Q: What does DFT-PBEsol give for ordered In0.5Al0.5P0.5As0.5 in Pmm2 ((001) biaxial strain, ε = -0.5%)?
A: The longest distance from Al to its first shell of neighbours is 2.455 Å and the strain normal to the (001) plane is 0.545 %.

Q: What does rev-vdW-DF2 give for AlBN2 in Cm ((001) biaxial strain, ε = +0.5%)?
A: The longest distance from Al to its first shell of neighbours is 1.924 Å and the strain normal to the (001) plane is -0.146 %.